According to r²SCAN, GdB$_3$O$_6$ (P$\bar{1}$) has a density ρ of 4.16 g/cm3 and a cohesive energy E$_c$ of 6.86 eV per atom.

At the r²SCAN level, W3RuP4 (Pm) shows a bulk elastic modulus of 228 GPa.